ZnBr3 (space group No. 5)
functional: PBEsol
static dielectric constant: 6